First-principles data

| Crystal | Case | Functional | Remark | Result |
|---|---|---|---|---|
| a-SiO2 terminated by OH at an areal density of 4.1 nm⁻² | band of the bend of OH bonded to Si (the higher in wavenumber of 2 such; one mode per cell) at the reacting site after the step O-H* + SiMe3Cl → O-SiMe3* + HCl, 1.5 nm² per periodic cell | r²SCAN+rVV10 | such values missed their lab check in r2SCAN+rVV10; one small patch, and a learned potential made the glass; the product may have lower forms | harmonic vibrational wavenumber ν̃ 1161 1/cm; harmonic vibrational frequency upon H-to-D isotopic substitution 840 1/cm |
| zinc blende gallium monophosphide | N-on-P substitution paired with a Te-on-P substitution, charge +1, Cs symmetry, local vibrational mode: the 3rd highest of 3 | PBEsol at r²SCAN's lattice | - | ω_harm (64-site cell, 1 k-point) 468 1/cm |
| hydroxyl-covered (0001) face of alpha-Al2O3 with 15.3 bridged OH groups/nm² | loss peak (mostly the O-H stretch of weakly hydrogen-bonded OH bonded to two Al) in the infrared difference spectrum (after less before, reacting groups only, field normal to the surface, 20 cm-1 line width) of the step O-H* + (O)2MoF4* → (O)3MoF3* + HF (earlier: MoF6 binds at O-H and loses F as HF, then the grafted group loses F as HF to another O-H), 1.4 nm² per periodic cell | r²SCAN+rVV10 | such values missed their lab check in r2SCAN+rVV10; the product may have lower forms | harmonic vibrational wavenumber ν̃ 3806 1/cm |
| La2O3(0001) (hexagonal, hydroxylated, 10.0 OH/nm²) | band of the Hf-O stretch of OH bonded to Hf and La (one mode per cell) at the reacting site after the step O-H* + O-HfCl3* → (O)2HfCl2* + HCl (earlier: HfCl4 binds at O-H and loses Cl as HCl), 1.2 nm² per periodic cell | DFT (PBEsol) | such values missed their lab check in r2SCAN+rVV10; one of several forms of this termination; the product may have lower forms | harmonic vibrational wavenumber ν̃ 419 1/cm |
| Ru(0001) with 0.25 ML of O in hcp hollows, (2×2) | band of the rock of CH3 bonded to C (mixed with the twist of CH2 bonded to C and Zn; the highest in wavenumber of 4 such; one mode per cell) at the reacting site after the step ZnEt2 → ZnEt* + Et*, 1.0 nm² per periodic cell | r²SCAN+rVV10 | such values missed their lab check in r2SCAN+rVV10; the product may have lower forms | harmonic vibrational wavenumber ν̃ 1239 1/cm; harmonic vibrational frequency upon H-to-D isotopic substitution 972 1/cm |
| (2×1)-reconstructed Si(001) with all other surface sites left bare | band of the bend of GeH bonded to three Si (2 modes per cell) at the reacting site before the step Cl* + H* → HCl(g) (at the two atoms of one dimer (Si-Cl and Ge-H)), 2.4 nm² per periodic cell | r²SCAN+rVV10 | - | harmonic frequency (E ⊥ surface) 563 1/cm; harmonic frequency ω as probed by a surface-parallel IR field 557 1/cm |
| amorphous InGaZnO4 with 6.9 OH per nm² | band of the bend of OH bonded to Ga (mixed with the bend of OH bonded to Ga and Hf; the lower in wavenumber of 2 such; one mode per cell) at the reacting site after the step O-HfCl3* + H2O → O-HfCl2(OH)* + HCl (earlier: HfCl4 binds at O-H and loses Cl as HCl), 1.2 nm² cell | r²SCAN+rVV10 | such values missed their lab check in r2SCAN+rVV10; one small patch, and a learned potential made the glass; other bonds also changed, which the equation doesn't show; the product may have lower forms | harmonic vibrational wavenumber ν̃ 852 1/cm |
| pristine Mo(110) slab | band of the antisymmetric deformation of CH3 bonded to Pt (mixed with the antisymmetric deformation of CH3 bonded to two Mo and Pt; 2 modes per cell) at the reacting site after the step Pt(MeCp)Me3 → Pt(MeCp)Me2* + Me*, 1.1 nm² per periodic cell | rev-vdW-DF2 | such values missed their lab check in r2SCAN+rVV10; other bonds also changed, which the equation doesn't show; the product may have lower forms | intensity-weighted average harmonic wavenumber 1404 1/cm |